ordered DySI0.5Cl0.5 (Pmm2, No. 25) by HSE06 (remark: 4f levels left out) -> calculated VBM–CBM gap 3.54 eV